First-principles data

WMoAs2Br2 (space group P3m1), -2% biaxial strain in the (0001) plane
functional: PET-MAD-S 1.6+D3(BJ) (machine-learned potential)
strain energy per atom: 11.95 meV/atom
mean biaxial stress (tension positive): -4.797 GPa

CdNi$_{3}$O$_{4}$ (space group Pm$\bar{3}$n, no. 223)
functional: CHGNet 0.3.0 (machine-learned potential)
mean atomic volume: 11.0 Å³ per atom

K2NiF4-type Ca$_{2}$GeO$_{4}$ (space group I4/mmm, no. 139), +1% [110] uniaxial strain
functional: LC-ωPBE
calculated E$_{g}$^dir: 11.21 eV

Be2Hg3Se2Te3 (space group R3m)
functional: hybrid DFT (HSE06)
calculated E$_{g}$^dir: 0.450 eV

ordered Hf$_{0.5}$Zr$_{0.5}$Fe$_{2}$ (space group P$\bar{3}$m1, no. 164)
functional: MACE-MPA-0 (machine-learned potential)
elastic modulus C$_{44}$: 52.22 GPa
VRH Poisson's ratio: 0.334
polycrystalline P-wave velocity: 4.992 km/s
polycrystalline transverse sound velocity: 2.490 km/s
Debye temperature from elastic constants: 341.3 K

CaMg$_{2}$AsSb (space group P3m1, no. 156)
functional: r2SCANh
mean atomic volume: 25.8 Å³ per atom

TiNbGa$_{2}$As$_{2}$ (space group P4mm, no. 99), using the TiNbSi$_{2}$As$_{2}$ cell parameters
functional: TM
remark: doubtful: the cell isn't fully relaxed
average DOS within approximately ±0.2 eV of the Fermi level: 0.448 states/eV per atom

MnCo$_{2}$Al$_{4}$ (space group R$\bar{3}$m, no. 166)
functional: DFT (PBEsol)
unit cell dimension a: 4.052 Å
lattice constant c: 19.28 Å
theoretical density: 5.102 g/cm^3
mean nearest-neighbour distance: 2.416 Å

TaIr$_{2}$ (space group Fd$\bar{3}$m, no. 227)
functional: OFR2
average DOS within approximately ±0.2 eV of the Fermi level: 1.200 states/eV per atom

MgCd3O4 (space group Cmmm), Imma order
functional: DFT (r2SCAN)
formation energy from the elements: -1.62 eV atom⁻¹

Ti$_{6}$CoAu (space group I4/mmm, no. 139)
functional: SevenNet-l3i5 (machine-learned potential)
remark: doubtful: it relaxed to a cell whose proportions differ from the given one's by over 8%
elastic modulus C$_{44}$: 21.50 GPa
VRH Poisson's ratio: 0.409
polycrystalline P-wave velocity: 4.720 km/s
polycrystalline transverse sound velocity: 1.852 km/s
Debye temperature from elastic constants: 247.3 K

Ni$_{4}$Au$_{3}$ (space group I4/mmm, no. 139), ferromagnetic configuration
functional: DFT (LDA)
remark: doubtful: it includes the strain energy of another functional's geometry
formation energy from the elements: 0.11 eV atom⁻¹

Pt$_{2}$ZnPb$_{2}$ (space group P$\bar{3}$m1, no. 164), using the Pt$_{2}$ZnGa$_{2}$ cell parameters
functional: PET-OMat-S (machine-learned potential)
bulk modulus B: 288 GPa

BaSnHf$_{2}$O$_{6}$ (space group Pmm2, no. 25)
functional: DFT (PBEsol)
electron effective mass m*: 0.88 m0

Pb$_{4}$Sn$_{3}$Te$_{7}$ (space group R3m, no. 160)
functional: DFT (r2SCAN)
mean atomic volume: 33.8 Å³ per atom

TiTaGe$_{2}$Si$_{2}$ (space group F222, no. 22)
functional: optB88-vdW
average DOS within approximately ±0.2 eV of the Fermi level: 0.344 states/eV per atom

ordered Ru$_{3}$Al$_{2}$Si$_{0.5}$Ge$_{0.5}$ (space group C2/m, no. 12), -0.5% [100] uniaxial strain
functional: DFT (PBEsol)
average DOS within approximately ±0.4 eV of the Fermi level: 0.562 states/eV per atom
strain energy per atom: 0.345 meV/atom
axial stress under uniaxial loading (tensile positive): -1.635 GPa

Ba$_{3}$In$_{2}$As$_{2}$P$_{2}$ (space group Cm, no. 8)
functional: SOGGA
mean atomic volume: 28.9 Å³ per atom

Ti$_{5}$NbRu$_{6}$ (space group Immm, no. 71)
functional: PET-OMAD-S (machine-learned potential)
formation energy from the elements: -0.66 eV atom⁻¹

Sn$_{2}$InN (space group R3m, no. 160)
functional: MS2
average DOS within approximately ±0.2 eV of the Fermi level: 0.364 states/eV per atom
avg. Fermi velocity v$_{F}$: 8.477 10⁵ m/s

TlCu$_{2}$InCl$_{6}$ (space group R$\bar{3}$, no. 148), -2.25% [11$\bar{2}$0] uniaxial strain
functional: DFT (PBEsol)
strain energy per atom: 0.706 meV/atom
axial stress under uniaxial loading (tensile positive): -0.323 GPa

WAlO4 (space group Cmmm), -0.75% uniaxial strain along [010]
functional: r2SCAN+SOC
average DOS within approximately ±0.2 eV of the Fermi level: 0.166 states/eV per atom

PdAgZnAl (space group P4/nmm)
functional: MACE-MPA-0 (machine-learned potential)
energy relative to the F$\bar{4}$3m ordering: -13.29 meV/atom

C$_{16}$H$_{14}$IN$_{3}$O$_{2}$ (space group P1, no. 1)
functional: PBEsol+D3(BJ)
remark: doubtful: it includes the strain energy of another functional's geometry
formation energy from the elements: -0.08 eV atom⁻¹